Calculations on Sc2ZrAgO (P4/mmm) with r2SCAN yield an electric field gradient V_zz at Sc of 1.72 ×10²¹ V/m², a scandium electric field gradient (EFG) asymmetry parameter of 0.11, a magnitude of the Sc quadrupole coupling constant of 9.16 MHz, a highest-frequency Sc NQR line of 1.96 MHz, an electric field gradient V_zz at Zr of -1.81 ×10²¹ V/m² and a zirconium electric field gradient (EFG) asymmetry parameter of 0.00.